Simulation summary

compound	symmetry	theory	result
Hg₃BeS₄ (mercury beryllium sulfide)	R3m	PET-OMAD-S (machine-learned potential)	shear modulus (Hill average) 17.33 GPa; Young's modulus (Hill average) 47.51 GPa; elastic constant C11 74.75 GPa; elastic constant C12 45.02 GPa; elastic constant C13 50.44 GPa; elastic constant C33 132.8 GPa
Ta5Cr4Mo	P4/mmm	HSE06 hybrid DFT	density of states within about 0.2 eV of the Fermi level 0.772 states/eV per atom